the reaction SiH2I2* → SiH2I* + I* on Ni/Si-terminated NiSi(111) precovered with 7.8 Ni per nm², 1.16 nm² cell by RPBE//rev-vdW-DF2 (remark: a bond is so stretched that an adsorbate may be little more than its pieces; the path may rise further; only an estimate, as no saddle converged; further bonds break past the saddle) => reverse activation barrier from the separately adsorbed products 0.44 eV
the reaction CH3CH2OH* → CH2CH2OH* + H* on Mo(110) precovered with 2.3 (Cp) per nm², 1.75 nm² cell by RPBE//rev-vdW-DF2 => reverse activation barrier from the separately adsorbed products 0.98 eV